Crystal; Space group; Theory; Intraband plasma frequency Ωp [eV]; RMS Fermi speed [×10⁶ m/s]; Spin-summed Fermi-level DOS [per eV per atom]; Electron-phonon coupling parameter λep; Transport EPC parameter; Median phonon energy weighted by α_tr²F(ω)/ω [meV]
Nb3Te2; No. 139; PBEsol with spin–orbit coupling; 4.1; 0.53; 0.51; 0.43; 0.45; 18